Computed values

formula	system	theory	remark	segregation energy from the ninth atomic layer to the top atomic layer (negative if favourable) [eV]	segregation energy from the ninth atomic layer to the third atomic layer (under a dimer row) (negative if favourable) [eV]
diamond(001)-2×1, clean	neutral As atom on C's site, 1.01 nm² simulation cell	r²SCAN+rVV10	this method missed its lab check; a carrier lies partly on the slab's underside; includes a rearrangement of the surface; its electronic state is in doubt; the reference's carrier lies at the surface, so it depends on that one's depth	-9.03	-1.46